Pt2Cu2Au (Cmmm, No. 65)
functional: DFT-r2SCAN
formation energy from the elements: 0.0 eV per atom

Ba3Si2 (Cmmm, No. 65)
functional: DFT-r2SCAN
formation energy from the elements: -0.4 eV per atom

Sm3TbO6 (R-3, No. 148)
functional: DFT-r2SCAN
formation energy from the elements: -3.8 eV per atom

Rb2In2Sb3 (P21/c)
functional: r2SCAN+rVV10
formation energy from the elements: -0.5 eV per atom

C9H9BrN2O4 (P-1)
functional: r2SCAN+rVV10
formation energy from the elements: -0.4 eV per atom

Lu4Po3S4 (C2/m)
functional: r2SCAN+rVV10
formation energy from the elements: -1.8 eV per atom

Mn3VI8 (R-3m)
functional: r2SCAN+U+rVV10
formation energy from the elements: -0.8 eV per atom

BaRhIn6 (P4/mmm, No. 123)
functional: DFT-r2SCAN
formation energy from the elements: -0.5 eV per atom